Calculated properties

Rb2SnZn2Te4 (space group C2/m, no. 12) | LDA | volume: 32 Å³/atom